Computed values

Q: What does r2SCAN give for Si_Ga in Ta10Ga6C [P-31m, no. 162] (1 out of 12)?
A: The density of states within about 0.4 eV of the Fermi level is 0.399 states/eV per atom.

Task: estimate the PBEsol result for PtSeTe [C2/m, no. 12].
Answer: lattice constant a 12.17 Å, lattice constant b 3.899 Å and lattice constant c 6.744 Å

Q: What does optPBE-vdW give for Cr substituting for Ge (site 2 of 2) in Ge3N4 [P31c] (1 in 12) (remark: doubtful: it includes the strain energy of another functional's geometry)?
A: The substitution energy is -0.1 eV.

Task: estimate the AM05 result for Pb_Si (site 5 of 5) in ordered Si0.5Ge0.1Sn0.4 [C2, no. 5] (1 out of 15) (remark: doubtful: it includes the strain energy of another functional's geometry).
Answer: substitution energy 0.5 eV

In experiments on Cr (bcc, Im-3m), the mean surface energy is 2.32 J/m² (value for 0 K).
Task: estimate the r2SCAN result for an α-Cr(311) slab (slab thickness = 5.5 Å).
Answer: surface energy 4.0 J/m2

Q: What does LDA give for Mo substituting for W in NbWMn4 [F-43m] (1 in 4) (remark: doubtful: it includes the strain energy of another functional's geometry)?
A: The substitution energy is 0.0 eV.

Task: estimate the HSE06 result for Sr_K in KNaNb2O6 [Pm, no. 6] (1 out of 4) (remark: doubtful: the k-mesh, or the interpolation on it, may be too coarse).
Answer: calculated widest gap near the Fermi level 2.856 eV

Task: estimate the BEEF-vdW result for neutral Sc_Zn in Sc3CuZn3Si2 [P31m, no. 157] (27 atoms per supercell, pure elements as reference) (remark: doubtful: it includes the strain energy of another functional's geometry).
Answer: formation energy 1.0 eV

Q: What does rVV10 give for a sheet of MnCr2O8 [P-3, no. 147] (2-layer slab)?
A: The ionization energy is 8.5 eV.

Task: estimate the r2SCAN result for the (010) surface of Ta2WMo2 [Fmm2] (9.1 Å film).
Answer: surface energy 2.9 J/m2

Task: estimate the PBEsol result for W substituting for Ti (12-fold site) in Ti6MnP2 [P31m] (1 in 18).
Answer: substitution energy 0.4 eV

Task: estimate the PBEsol result for Mn3Ir [Pm-3m, no. 221].
Answer: formation energy -0.1 eV/atom

Q: What does PBEsol give for a TiCoNi2Al2(010) slab [Cmmm, no. 65] (slab thickness = 18.6 Å)?
A: The density of states within about 0.2 eV of the Fermi level is 0.504 states/eV per atom.

Task: estimate the r2SCAN result for a neutral Nb vacancy in Nb2PtSi2 [P4/mbm] (30-atom cell).
Answer: density of states within about 0.4 eV of the Fermi level 0.470 states/eV per atom

Q: What does vdW-DF2 give for SrCa2NSb [P4/mmm, no. 123]?
A: The volume is 26 Å³/atom.

Q: What does PBEsol give for neutral Rh_Pd (site 1 of 3) in Ca4RhPd3 [P4/mmm, no. 123] (32 atoms per supercell, pure elements as reference)?
A: The formation energy is 0.9 eV.

Q: What does r²SCAN+SOC give for Mg_Ca (8-fold site) in Ca2Ir2GaSi [P4mm, no. 99] (1 out of 8)?
A: The density of states within about 0.4 eV of the Fermi level is 0.346 states/eV per atom.

Q: What does r2SCAN give for YCrO4F [C2/m, no. 12]?
A: The calculated widest gap near the Fermi level is 2.664 eV and the calculated gap between filled and empty levels is 2.664 eV.

Q: What does TM give for a Zr2NbCN2(110) slab [I4/mmm, no. 139] (slab thickness = 9.0 Å)?
A: The density of states within about 0.2 eV of the Fermi level is 0.386 states/eV per atom.

Q: What does HSE06 give for a Mg2GeSiO6(010) slab [P2_1/c, no. 14] (slab thickness = 10.1 Å)?
A: The surface energy is 1.4 J/m2.

Task: estimate the r2SCAN result for Ca3Zn9In2Ga [Fmm2, no. 42] (remark: doubtful: the cell and its end members may not have kept one structure).
Answer: energy of mixing from CaZn3Ga and CaZn3In in the I4mm structure -0.177 meV/atom

Q: What does HSE06 give for a Mg5Pd4Ni(101) slab [P4/mmm, no. 123] (slab thickness = 11.8 Å) (remark: doubtful: it includes the strain energy of another functional's geometry)?
A: The surface energy is 1.5 J/m2.

Task: estimate the PBEsol result for the (001) surface of Mn2CuAs2O8 [P-1] (18.5 Å film).
Answer: net magnetic moment 0.7 μB/atom

Task: estimate the HSE06 result for a Nb7Rh6(10-11) slab [R-3m, no. 166] (slab thickness = 8.9 Å).
Answer: calculated band gap 0.0 eV